Calculated properties

| formula | space group | case | method | remark | result | experimental value |
|---|---|---|---|---|---|---|
| L1₂-ordered Pd3Ag | - | (001)-plane biaxial strain: -2.25%, cell clamped out of plane | EAM (force field) | - | lowest ω_opt(Γ) (< 0 if imaginary) 140.1 cm⁻¹ | - |
| Li4OBr2 | #139 | - | DFT-LDA | - | lowest ω_opt(Γ) (< 0 if imaginary) 92.34 cm⁻¹; average electronic part of the relative permittivity 3.665; n_avg (long-wavelength limit, mean over directions) 1.914; birefringence n∥ − n⊥ relative to the optic axis 0.003 | - |
| intermetallic CaVPt2Sn | #119 | - | HSE06 hybrid DFT | - | lowest ω_opt(Γ) (< 0 if imaginary) 78.33 cm⁻¹ | - |
| intermetallic LaAu4 | #139 | - | DFT (PBEsol) | - | lowest ω_opt(Γ) (< 0 if imaginary) 15.75 cm⁻¹ | - |
| intermetallic NiPt5Fe2 | #139 | - | EAM (force field) | - | lowest ω_opt(Γ) (< 0 if imaginary) 60.19 cm⁻¹ | - |
| TaV4Mo3 | P4/mmm | - | PET-OMat-S (machine-learned potential) | - | lowest ω_opt(Γ) (< 0 if imaginary) 110.7 cm⁻¹ | - |
| intermetallic BaPdInGa | #160 | - | WC | - | lowest ω_opt(Γ) (< 0 if imaginary) 76.31 cm⁻¹ | - |
| strontium gallium indium sulfide SrGaInS4 | #125 | - | DFT (PBEsol) | - | lowest ω_opt(Γ) (< 0 if imaginary) 52.18 cm⁻¹; average electronic part of the relative permittivity 5.859; n_avg (long-wavelength limit, mean over directions) 2.421; birefringence n∥ − n⊥ relative to the optic axis 0.318 | - |
| Y2ZnNi3 | R-3m | - | DFT (PBEsol) | - | lowest ω_opt(Γ) (< 0 if imaginary) 67.96 cm⁻¹ | - |
| SbNO | #9 | under biaxial strain of +0.5% in the (001) plane | HSE06 hybrid DFT | - | lowest ω_opt(Γ) (< 0 if imaginary) 123.8 cm⁻¹ | - |
| nitrosyl fluoride | #19 | under 3 GPa | rVV10 | doubtful: the cells may differ in a second way, such as a distortion that only some of them made, so their differences needn't come from the stated change | lowest ω_opt(Γ) (< 0 if imaginary) 59.08 cm⁻¹ | - |
| SrCaNI | P63mc | - | r2SCAN+D4 | - | lowest ω_opt(Γ) (< 0 if imaginary) 50.14 cm⁻¹; average electronic part of the relative permittivity 5.124; n_avg (long-wavelength limit, mean over directions) 2.264; birefringence n∥ − n⊥ relative to the optic axis 0.005 | - |
| AlB3As4 | #160 | under 10 GPa | r2SCAN meta-GGA | - | lowest ω_opt(Γ) (< 0 if imaginary) 68.34 cm⁻¹ | - |
| Cs5H4F | #166 | - | r2SCAN meta-GGA | - | lowest ω_opt(Γ) (< 0 if imaginary) 25.14 cm⁻¹; average electronic part of the relative permittivity 2.747; n_avg (long-wavelength limit, mean over directions) 1.657; birefringence n∥ − n⊥ relative to the optic axis -0.001 | - |
| zirconium carbide Zr4C5 | #87 | - | MACE-MPA-0 (machine-learned potential) | - | lowest ω_opt(Γ) (< 0 if imaginary) 107.7 cm⁻¹ | - |
| wurtzite boron monophosphide | #186 | uniaxially strained by -3.6% along [0001], zero transverse strain | DFT (PBEsol) | - | lowest ω_opt(Γ) (< 0 if imaginary) 195.5 cm⁻¹; average electronic part of the relative permittivity 9.260; n_avg (long-wavelength limit, mean over directions) 3.043; birefringence n∥ − n⊥ relative to the optic axis 0.031 | unstrained BP (F-43m): refractive index 3.3 (at 496 nm, 298 K, Brewster angle); unstrained BP (zinc-blende, F-43m): electronic permittivity 8.2 |